DFT results

V<sub>2</sub>U<sub>3</sub>Li<sub>2</sub>O<sub>15</sub> in I4<sub>1</sub>/amd, No. 141 was studied in r2SCAN, where its E<sub>f</sub> equals -2.94 eV/atom. Au<sub>3</sub>Cs<sub>8</sub>Br<sub>4</sub>F in R-3m, No. 166 was studied in r2SCAN+rVV10, where its E<sub>f</sub> equals -1.42 eV/atom.